DFT results

- Nb2Bi4PbO11Te [Pmc21, no. 26]: r²SCAN E_form -1.84 eV per atom
- CaBi2O6 [P42/mnm]: HSE theoretical minimum direct band gap 0.94 eV, theoretical band gap with SOC 0.99 eV
- Lu4Li3Na3O9 [P2/m, no. 10]: HSE (remark: without LO-TO splitting) top zone-centre optical mode 770 1/cm
- In2Ag3O4 [R-3m, no. 166]: r²SCAN mean atomic volume 14.4 Å³/atom
- Cu2BaO2 [I41/amd, no. 141], temperature: 300, grain: 50: Boltzmann equation in PET-MAD, on a structure that the potential relaxed and DFT didn't average phonon thermal conductivity at 300 K from Boltzmann transport with an ML potential 2.48 W/(m K), lattice thermal conductivity (LTC) along the highest-LTC direction, MLFF-based BTE, 300 K 2.80 W/(m K), lattice contribution to the thermal conductivity at 300 K, minimized over direction (Boltzmann equation, ML interatomic potential) 1.84 W/(m K), max-to-min anisotropy ratio of the phonon thermal conductivity at 300 K from BTE calculations with a machine-learned force field 1.52, MLIP-BTE average κ_lat at 300 K with no isotope scattering 2.49 W/(m K), average phonon broadening relative to mode frequency at 300 K from the BTE with a machine-learning force field 4.66 %
- BaAu2SiSe4 [I222]: DD-r2SCANH with spin-orbit coupling theoretical energy band gap 1.62 eV
- Ta4Hg3O12 [R3m, no. 160]: r²SCAN mean atomic volume 15.4 Å³/atom
- CoSr2O2I2 [I4/mmm, no. 139], temperature: 300: Boltzmann equation in the hybrid HSE06+D3 average phonon linewidth-to-frequency ratio at 300 K from the Boltzmann transport equation with HSE06 3.31 %, κC/(κP + κC) at 300 K (phonon BTE, HSE06) 5.32 %
- In4Se5 [C2, no. 5], temperature: 300: r2SCAN+rVV10 lattice thermal conductivity along the most conductive direction at 300 K (BTE, r2SCAN) 1.38 W/(m K), isotopically pure average lattice thermal conductivity at 300 K (r2SCAN, BTE) 0.98 W/(m K), relative weight of four-phonon processes in the scattering of heat-conducting phonons at 300 K (r2SCAN Boltzmann transport) 25.1 %, thermal-conductivity-weighted median phonon mean free path at 300 K from r2SCAN BTE calculations 11.4 nm
- TeS2O8 [C2/c, no. 15]: r2SCAN+rVV10 calculated density 3.61 g/cc, crystal binding energy relative to isolated atoms 4.07 eV per atom
- Al2Be2CSeS2 [P-4m2, no. 115]: r²SCAN calculated density 3.05 g/cc, energy above the convex hull of competing phases 31 meV atom⁻¹, crystal binding energy relative to isolated atoms 4.72 eV per atom
- Al6Mg5O14 [P1, no. 1]: r²SCAN mean atomic volume 9.4 Å³/atom
- AgInSe2O8 [C2/m, no. 12]: Boltzmann equation in r2SCAN proportion of κL due to wave-like phonon tunnelling at 300 K (Boltzmann equation, r2SCAN) 27.09 %, κL anisotropy (max/min) at 300 K from the r²SCAN phonon BTE 2.45, smallest eigenvalue of the κL tensor at 300 K (r2SCAN-BTE) 0.68 W/(m K), mean relative phonon linewidth at 300 K (BTE, r2SCAN) 6.05 %, average lattice thermal conductivity at 300 K from the Boltzmann transport equation with r2SCAN 1.13 W/(m K)
- ordered Ga0.5Al0.5SiAs [P3m1, no. 156], temperature: 300: r²SCAN phonon thermal conductivity along the c axis at 300 K from r2SCAN Boltzmann transport calculations 34.24 W/(m K)
- Ba2HgB2O6 [Aea2, no. 41]: r2SCAN0 mean atomic volume 17.4 Å³/atom
- ordered In0.1Ga0.4Al0.5Sb0.8As0.2 [P2, no. 3], (10-1) surface: r²SCAN (remark: perhaps lowered by a distortion) E_surf 0.80 J/m^2